First-principles data

Within r2SCAN, Pt2I3Br2Cl in P1 is found to have a ΔE_mix vs. C2/c PtI2Br and C2/c PtBrCl2 of -2.053 meV atom⁻¹.
Pt2IBr2Cl3 in Cc was studied in mBEEF (remark: doubtful: it includes the strain energy of another functional's geometry), where its ΔE_mix vs. C2/c PtI2Br and C2/c PtBrCl2 equals -14.12 meV atom⁻¹.